Calculated properties

Task: estimate the PBEsol result for Na₂LaBiS₄ in No. 10.
Answer: K0 42 GPa

Task: estimate the EAM (force field) result for TaPdCu₄ in No. 216.
Answer: K0 145 GPa